DFT results

Formula	Space group	Functional	Calculated DD-RSH-CAM Eg(min. direct) − Eg(fundamental) [eV]
PbC2NH8I2Br	P1	DD-RSH-CAM with spin-orbit coupling	0.00
AlRhO3 (aluminum rhodium oxide)	C2/m	DD-RSH-CAM with spin-orbit coupling	0.03
InNbO3 (indium niobium oxide)	R3m	DD-RSH-CAM with spin-orbit coupling	0.25
Zn2AsN3	Cmc21	DD-RSH-CAM with spin-orbit coupling	0.10
AlBN2	P2	DD-RSH-CAM	0.30
SiC	P42/mnm	DD-RSH-CAM	0.82
ordered In0.5Al0.5P	I-42d	DD-RSH-CAM with spin-orbit coupling	0.00
CaMgAl4C4	P-3m1	DD-RSH-CAM	0.97
cubic yttrium oxyfluoride	F-43m	DD-RSH-CAM with spin-orbit coupling	0.05
wurtzite beryllium telluride	-	DD-RSH-CAM with spin-orbit coupling	0.65
YAlN2 (yttrium aluminum nitride)	P3121	DD-RSH-CAM with spin-orbit coupling	0.25
chalcopyrite silver indium selenide	I-42d	DD-RSH-CAM with spin-orbit coupling	0.00
Li2SrPbV2O8	Pc	DD-RSH-CAM with spin-orbit coupling	0.31
bismuth niobate (BiNbO4)	C2/c	DD-RSH-CAM with spin-orbit coupling	0.08
LiAlO2	P41212	DD-RSH-CAM	0.00
K2NaTeSe2Cl	Amm2	DD-RSH-CAM with spin-orbit coupling	0.33
ZnBe3Se4	P-4m2	DD-RSH-CAM with spin-orbit coupling	0.00
LaLuSc2O6 (lanthanum lutetium scandium oxide)	Pmc21	DD-RSH-CAM with spin-orbit coupling	0.02
BCT-zinc oxide	-	DD-RSH-CAM with spin-orbit coupling	0.00
OsSiTe	P21/c	DD-RSH-CAM with spin-orbit coupling	0.34
chalcopyrite lithium gallium telluride	-	DD-RSH-CAM with spin-orbit coupling	0.19
GeIrSe	Pbca	DD-RSH-CAM with spin-orbit coupling	0.00
Ba3ZrS5	P4/mmm	DD-RSH-CAM with spin-orbit coupling	0.19
orthorhombic zinc germanium nitride	-	DD-RSH-CAM with spin-orbit coupling	0.00